{"formula": "the gas-phase dissociative electron attachment e⁻ + InFBr → InF⁻ + Br", "xc": "B2GP-PLYP-D3(BJ)//ωB97X-D3(BJ)", "remark": "not checked against measurements", "thermochemical threshold Eth(0 K) [eV]": 1.04}
{"formula": "gas-phase dissociative electron attachment e⁻ + ZnEt(SH) → Zn(SH)⁻ + C2H5", "xc": "r2SCAN-D4//ωB97X-D3(BJ)", "remark": "not checked against measurements", "thermochemical threshold Eth(0 K) [eV]": 1.00}
{"formula": "gas-phase dissociative electron attachment e⁻ + GeH2(OMe) → GeH(OMe) + H⁻", "xc": "r2SCAN-D4//ωB97X-D3(BJ)", "remark": "not checked against measurements", "thermochemical threshold Eth(0 K) [eV]": 1.21}
{"formula": "gas-phase formation of a rearranged O2CH⁺ ion via e⁻ + In(O2CH)2 → In(O2CH) + O2CH⁺ + 2e⁻", "xc": "B2GP-PLYP-D3(BJ)//ωB97X-D3(BJ)", "remark": "not checked against measurements", "thermochemical threshold Eth(0 K) [eV]": 9.60}
{"formula": "gas-phase ion-pair dissociation e⁻ + GaBrI → GaBr⁺ + I⁻ + e⁻", "xc": "ωB97M-V//ωB97X-D3(BJ)", "remark": "not checked against measurements", "thermochemical threshold Eth(0 K) [eV]": 7.49}
{"formula": "gas-phase dissociative electron attachment e⁻ + BMe2(OMe) → BMe(OMe)⁻ + CH3", "xc": "B2GP-PLYP-D3(BJ)//ωB97X-D3(BJ)", "remark": "not checked against measurements", "thermochemical threshold Eth(0 K) [eV]": 4.19}
{"formula": "the gas-phase ion-pair formation e⁻ + WF3(OH) → WF3⁺ + OH⁻ + e⁻", "xc": "B2GP-PLYP-D3(BJ)//ωB97X-D3(BJ)", "remark": "not checked against measurements; a ground state's spin is unsure", "thermochemical threshold Eth(0 K) [eV]": 11.35}
{"formula": "gas-phase electron-impact dissociative ionization LuF + e⁻ → F⁺ + Lu + 2e⁻", "xc": "B2GP-PLYP-D3(BJ)//ωB97X-D3(BJ)", "remark": "not checked against measurements; includes a large, rough spin-orbit shift; an atom's spin-orbit lowering may be too small", "thermochemical threshold Eth(0 K) [eV]": 24.79}